BaAu₂AlGa in Pmm2, No. 25, +3.6% shear deformation between [010] and [001]; DFT (PBEsol); density of states within about 0.2 eV of the Fermi level: 0.574 states/eV per atom; energy relative to the unstrained cell: 2.232 meV/atom; shear stress: 0.926 GPa